Calculated properties

When the reaction C2H6* → 2 CH3* on Mo/N-terminated β-Mo2N(001) is calculated with harmonic transition-state theory on optB88-vdW//rev-vdW-DF2 (remark: the same calculation in rev-vdW-DF2 missed its lab check on barriers), the log10 of the forward rate constant in s⁻¹ (200 °C) is -11.7, the log10 of the forward rate constant in s⁻¹ (300 °C) is -7.6, the log10 of the forward rate constant in s⁻¹ (400 °C) is -4.6, the log10 of the backward rate constant in s⁻¹ (300 °C, per site at unit coverages) is -7.5 and the log10 of the reaction probability per collision from the gas (300 °C) is -19.1. When EtCpH/Ru(10-15) (EtCpH: 1-ethylcyclopentadiene) is calculated with RPBE//rev-vdW-DF2 (remark: the same calculation in rev-vdW-DF2 missed its lab check), the adsorption energy (negative if bound) is -1.35 eV and the formation energy (against CH4(g) and H2(g)) is 6.59 eV. We ran r2SCAN + Kubo-Greenwood on PBEsol geometries on random substitution of iridium by aluminum in Ir (Fm-3m) (c = 12.0/100 per lattice site, no phonons, direction-averaged) (remark: not checked against measurements; spin-orbit coupling, which is left out, would probably raise it) and found that its residual resistivity is 52.6 μΩ cm and its residual resistivity per defect concentration is 4.4 μΩ cm per % of sites. We ran LC-ωPBE-D3(BJ)/SMD//B3LYP-D4 on the aqueous cleavage of the Si-O bond of Si(OSi(OH)3)2F-OSi(OH)3 (a cluster model of SiO2) by OH⁻ (3 further explicit waters, etchant at 1 mol/L, associative path) (remark: this method missed its lab check; the change with temperature is unreliable) and found that its log10 of the Eyring rate per bond in s⁻¹ (80 °C, 1 mol/L of etchant) is 4.7.